Simulation summary

We ran r2SCAN on Al3Re4Ru (P4/mmm, tetragonal) and found that its TDDFT reflectance at 58.4 nm is 28.2 %, its TDDFT reflectance at 30.4 nm is 0.35 %, its attenuation length at a wavelength of 58.4 nm from time-dependent DFT is 6.3 nm and its attenuation length at a wavelength of 30.4 nm from time-dependent DFT is 41.4 nm.
We ran r2SCAN on B4MoRe3 (P3m1, trigonal) and found that its TDDFT reflectance at 58.4 nm is 48.2 %, its TDDFT reflectance at 30.4 nm is 0.54 %, its attenuation length at a wavelength of 58.4 nm from time-dependent DFT is 5.0 nm and its attenuation length at a wavelength of 30.4 nm from time-dependent DFT is 23.9 nm.